Computed values

clean (110)-oriented NiAl surface, N atom (bonded to 2 C and Si) of intact adsorbed SiH(NMe2)3, 1.08 nm⁻² coverage
functional: PBEsol ΔSCF on r²SCAN+rVV10 geometries
remark: not checked against measurements; at best metastable, as a reacted form is lower; the hole is probably overscreened in this small cell; a charge-transfer final state, so the main line may lie higher
core-level N 1s binding-energy shift (relative to N bonded to 2 C and Si in gaseous SiH(NMe2)3, after adding the adsorbate-free surface's work function): 1.09 eV

am-Al2O3 with a surface OH concentration of 7.2 per nm², N atom (bonded to 2 C and Si, and to Al of the surface) of intact adsorbed SiMe2(NMe2)2, 0.90 nm⁻² coverage
functional: r²SCAN ΔSCF on r²SCAN+rVV10 geometries
remark: not checked against measurements; one small patch, and a learned potential made the glass; the surface is metastable, as it has a lower form
core-level N 1s binding-energy shift (relative to N bonded to 2 C and Si in gaseous SiMe2(NMe2)2): 1.40 eV
initial-state part of the N 1s shift (relative to N bonded to 2 C and Si in gaseous SiMe2(NMe2)2): 2.46 eV
final-state (screening) part of the N 1s shift (relative to N bonded to 2 C and Si in gaseous SiMe2(NMe2)2): -1.06 eV

Ru(0001), with a quarter layer of O in hcp hollows (2×2), N atom (in C2H6N; bonded to 2 C, and to 2 Ru of the surface) of the adsorbed product of the step SiMe3(NMe2) → SiMe3* + NMe2*, coverage 0.99 per nm²
functional: RPBE ΔSCF on r²SCAN+rVV10 geometries
remark: not checked against measurements; the product may have lower forms
core-level N 1s binding-energy shift (relative to N bonded to 2 C and Si in gaseous SiMe3(NMe2), after adding the adsorbate-free surface's work function): -0.20 eV

α-cristobalite SiO2(101) slab with single (Q3) silanols at a coverage of 4.9 nm⁻², N atom (in C16H41N4Nb; bonded to H, 2 C and Nb; donating an H bond to O; N-C 1.48 to 1.50 Å, N-Nb 2.29 Å) of reacted Nb(NtBu)(NEt2)3 (turned into C16H41N4Nb (with H2 from the slab, on O)), 0.61 nm⁻² coverage
functional: r²SCAN ΔSCF on r²SCAN+rVV10 geometries
remark: not checked against measurements; other products may be lower
core-level N 1s binding-energy shift (relative to N bonded to 2 C and Nb in gaseous Nb(NtBu)(NEt2)3): 2.16 eV
initial-state part of the N 1s shift (relative to N bonded to 2 C and Nb in gaseous Nb(NtBu)(NEt2)3): 2.25 eV
final-state (screening) part of the N 1s shift (relative to N bonded to 2 C and Nb in gaseous Nb(NtBu)(NEt2)3): -0.09 eV

baddeleyite-type hafnia, N(i)-N(i) pair, charge 0, atom: N with 1 N at 1.14 Å and 3 Hf at 2.26 to 2.88 Å, part of the defect
functional: r²SCAN ΔSCF
remark: such values missed their lab check
core-level N 1s binding-energy shift (relative to N on O's site at charge -1): 5.47 eV
initial-state part of the N 1s shift (relative to N on O's site at charge -1): 5.11 eV
final-state (screening) part of the N 1s shift (relative to N on O's site at charge -1): 0.36 eV

clean Ir(111), N atom (bonded to 2 C and Hf, and to Ir of the surface; one of 3 alike) of intact adsorbed HfCp(NMe2)3, 0.98 nm⁻² coverage
functional: PBEsol ΔSCF on r²SCAN+rVV10 geometries
remark: not checked against measurements
core-level N 1s binding-energy shift (relative to N bonded to 2 C and Hf in gaseous HfCp(NMe2)3, after adding the adsorbate-free surface's work function): 1.49 eV

β-Si3N4(0001) termination carrying 6.0 NH2 + 6.0 NH per nm², N atom (in Cl2H3HfN2; bonded to 2 H, N and Hf) of the adsorbed product of the step N-HfCl3* + N2H4 → N-HfCl2(NHNH2)* + HCl (earlier: HfCl4 binds at N-H and loses Cl as HCl), 0.67 nm⁻² coverage
functional: r²SCAN ΔSCF on r²SCAN+rVV10 geometries
remark: not checked against measurements; the product may have lower forms
core-level N 1s binding-energy shift (relative to N bonded to 2 H and N in gaseous N2H4): -1.77 eV
initial-state part of the N 1s shift (relative to N bonded to 2 H and N in gaseous N2H4): 0.25 eV
final-state (screening) part of the N 1s shift (relative to N bonded to 2 H and N in gaseous N2H4): -2.02 eV

InGaZnO4 (P2/m), N on O's site next to a vacancy of O, Ga and Zn ordered in rows, charge -1, on the O site with 2 Ga at 1.88 to 2.15 Å and 2 Zn at 1.97 Å and the O site with 2 Ga at 1.90 Å and 2 Zn at 1.99 to 2.34 Å, atom: N with 2 Ga at 1.86 to 1.90 Å and 2 Zn at 1.95 to 2.03 Å, part of the defect
functional: HSE06 ΔSCF on r²SCAN geometries
remark: such values missed their lab check
core-level N 1s binding-energy shift (relative to N on O's site at charge -1): 0.31 eV

(111)-oriented TiN with O on every N site of the next growth layer and H attached to one of every three such O atoms, N atom (in a molecule with no bond to the surface; bonded to H and 3 C; donating an H bond to O) of intact adsorbed NMe3, 1.08 nm⁻² coverage
functional: RPBE ΔSCF on r²SCAN+rVV10 geometries
remark: not checked against measurements; an idealized termination; the hole is probably overscreened in this small cell; a charge-transfer final state, so the main line may lie higher
core-level N 1s binding-energy shift (relative to N bonded to 3 C in gaseous NMe3, after adding the adsorbate-free surface's work function): 1.23 eV

Si3N4 on (1-100) GaN, N atom (bonded to 3 Si at 1.76 to 1.80 Å; 1.8 Å into the amorphous Si3N4 from the interface) in a stack
functional: PBEsol ΔSCF on HSE06 geometries
remark: atoms' shifts narrowly missed their lab check; one small model of the interface; includes this model's interface dipole
core-level N 1s binding-energy shift (relative to the mean line inside the GaN): -0.45 eV
initial-state part of the N 1s shift (relative to the mean line inside the GaN): -1.09 eV
final-state (screening) part of the N 1s shift (relative to the mean line inside the GaN): 0.64 eV

bixbyite In2O3 (Ia-3), Ge on In's site next to N on O's site, charge 0, on the In site with 6 O at 2.18 Å, atom: N with 1 Ge at 1.92 Å and 3 In at 2.15 to 2.20 Å, part of the defect
functional: PBEsol ΔSCF on r²SCAN geometries
remark: such values missed their lab check
core-level N 1s binding-energy shift (relative to N on O's site at charge -1): 0.67 eV

clean Mo(110), N atom (bonded to 2 C and Ta, and to Mo of the surface; one of 3 alike) of intact adsorbed Ta(NMe2)5, 0.89 nm⁻² coverage
functional: RPBE ΔSCF on r²SCAN+rVV10 geometries
remark: not checked against measurements; partly dissociated, with a bond stretched by over 18%; at best metastable, as a reacted form is lower
core-level N 1s binding-energy shift (relative to N bonded to 2 C and Ta in gaseous Ta(NMe2)5, 1.45, 1.45 and 2.04 Å from its heavy neighbours, after adding the adsorbate-free surface's work function): 0.24 eV

SiO2 on the polar faces of GaN, N atom (bonded to 1 Si at 1.89 Å and 3 Ga at 1.92 to 2.06 Å; 3.0 Å from the defect's centre; 0.3 Å into the GaN from the interface at the N face (000-1) of GaN) at interstitial H (charge +1; 2.5 Å into the GaN from the interface at the N face (000-1) of GaN) in a stack
functional: PBEsol ΔSCF on HSE06 geometries
remark: atoms' shifts narrowly missed their lab check; one small model of the interface
core-level N 1s binding-energy shift (relative to the mean line inside the GaN without the defect): 1.15 eV
initial-state part of the N 1s shift (relative to the mean line inside the GaN without the defect): 1.02 eV
final-state (screening) part of the N 1s shift (relative to the mean line inside the GaN without the defect): 0.13 eV

bare NiSi(010), in the setting Pnma, whose b is the shortest axis, N atom (bonded to 2 H and N, and to Si of the surface) of intact adsorbed N2H4, coverage 0.89 per nm²
functional: r²SCAN ΔSCF on r²SCAN+rVV10 geometries
remark: not checked against measurements; the thin slab distorts; the surface is metastable, as it has a lower form; at best metastable, as a reacted form is lower
core-level N 1s binding-energy shift (relative to N bonded to 2 H and N in gaseous N2H4, after adding the adsorbate-free surface's work function): 0.29 eV
initial-state part of the N 1s shift (relative to N bonded to 2 H and N in gaseous N2H4, after adding the adsorbate-free surface's work function): 3.72 eV
final-state (screening) part of the N 1s shift (relative to N bonded to 2 H and N in gaseous N2H4, after adding the adsorbate-free surface's work function): -3.43 eV

ordered Hf0.5Zr0.5O2 (Pc, no. 7), N(O)-W(Hf) pair, polar orthorhombic phase, Hf and Zr in alternate (001) planes, charge +1, on the O site with 2 Hf at 2.04 to 2.13 Å and 1 Zr at 2.17 Å, atom: N with 1 W at 1.76 Å, 1 Hf at 2.30 Å and 1 Zr at 2.34 Å, part of the defect
functional: HSE06 ΔSCF on r²SCAN geometries
remark: such values missed their lab check
core-level N 1s binding-energy shift (relative to N on O's site at charge -1): 1.79 eV

wurtzite GaN (P63mc), vacancy of Ga, charge -3, atom: N with 3 Ga at 1.84 to 1.85 Å, 2.1 Å from the defect
functional: r²SCAN ΔSCF
remark: such values missed their lab check
core-level N 1s binding-energy shift (relative to the perfect crystal): -2.54 eV
initial-state part of the N 1s shift (relative to the perfect crystal): -2.60 eV
final-state (screening) part of the N 1s shift (relative to the perfect crystal): 0.06 eV